Computed values

Crystal & Space group & System & Theory & Remark & ω$_{max}$(Γ) [cm⁻¹] \\
\hline
rock-salt VC & Fm-3m & +2.25% shear deformation between [110] and [001] & DFT-PBEsol & without LO-TO splitting & 574 \\
ordered Sc$_{0.25}$Al$_{0.75}$N & R3m & - & DFT-r2SCAN & without LO-TO splitting & 832 \\